DFT results

The initial uptake of bis(ethylcyclopentadienyl)ruthenium after the inhibitor aniline (100 Pa; a full layer wherever it stays) on bare ruthenium (0001) substrate compared with AlN(0001) whose uppermost Al sites are 75% NH$_{2}$-capped and 25% NH$_{3}$-capped (10 Pa precursor partial pressure) was studied in transition-state theory on optB88-vdW//r²SCAN+rVV10 (no better than guessing on published processes) (remark: r2SCAN+rVV10 missed its lab check on sticking probabilities; first steps on ideal surfaces, not a film's selectivity; this approach missed its lab check on selectivity; uptake on AlN may be too low; uptake on Ru(0001) may be too high), where its decadic logarithm of the uptake rate ratio r(Ru(0001))/r(AlN) at 150 °C equals 32.4, its decadic logarithm of the uptake rate ratio r(Ru(0001))/r(AlN) at 250 °C equals 27.1 and its decadic logarithm of the uptake rate ratio r(Ru(0001))/r(AlN) at 350 °C equals 23.4.